A Ga atom (bonded to 4 O; 3.00 Å from the defect) at an O vacancy (charge +2; the missing O was bonded to 2 In, 1 Ga and 1 Zn; nearest metals In at 2.3 Å, Zn at 2.5 Å, Ga at 2.8 Å, In at 2.8 Å and Ga at 3.0 Å) in amorphous In-Ga-Zn oxide (In:Ga:Zn = 1:1:2) was studied in LAK on r2SCAN geometries (remark: such values missed their lab check; a learned potential made the glass), where its gallium-71 quadrupolar coupling C_Q equals 13.0 MHz.
Within LAK on r2SCAN geometries, a Ga atom (bonded to 4 O; 2.94 Å from the defect) at an O vacancy holding one H (charge -1; as H on metal; the missing O was bonded to 1 In, 1 Ga and 1 Zn; nearest metals Zn at 1.7 Å, In at 1.9 Å, Ga at 2.3 Å, Ga at 2.6 Å and Ga at 3.1 Å) in amorphous InGaZnO4 (remark: such values missed their lab check; a learned potential made the glass; it may ionize in a larger cell; metals trap two of the electrons, and in HSE06 such forms are almost never as stable as charge +1) is found to have a gallium-71 quadrupolar coupling C_Q of -13.4 MHz.
Within LAK on r2SCAN geometries, a Ga atom (bonded to 4 O; 3.77 Å from the defect) at an O vacancy (charge 0; the missing O was bonded to 2 Ga and 1 Zn; nearest metals Ga at 1.5 Å, Ga at 1.7 Å, Zn at 2.5 Å, Ga at 3.5 Å and Ga at 3.8 Å) in amorphous gallium zinc oxide with an atomic Ga:Zn ratio of 1:1 (remark: such values missed their lab check; a learned potential made the glass) is found to have a gallium-71 quadrupolar coupling C_Q of 15.1 MHz.
A Ga atom (bonded to 4 O; 2.62 Å from the defect) at interstitial H (charge -1; as a hydroxyl; nearest metals Ga at 2.3 Å, Ga at 2.5 Å, In at 2.6 Å, Ga at 2.6 Å and In at 2.9 Å) in amorphous indium gallium oxide with an atomic In:Ga ratio of 1:1 was studied in HSE06 on r2SCAN geometries (remark: such values missed their lab check; a learned potential made the glass; metals trap two of the electrons, and in HSE06 such forms are almost never as stable as charge +1; includes a lasting rearrangement of the glass), where its gallium-71 quadrupolar coupling C_Q equals -15.9 MHz.